First-principles data

H interstitial in amorphous In-Ga-O (In:Ga = 1:5), 180-atom sample no. 7 by r2SCAN + transition-state theory (remark: a learned potential made the glass; the activation energy is too high, to judge by measurements) -> activation energy of the defect diffusion coefficient, charge +1, 100–400 °C 1.19 eV, log10 of the pre-exponential factor of the diffusion coefficient in cm²/s, q = +1, from 100 to 400 °C -1.4